Q: What does non-SCC DFTB (tight binding) give for alpha-cristobalite SiO2 (space group P4_12_12)?
A: The ΔE (vs. C2 phase) is -24.94 meV/atom.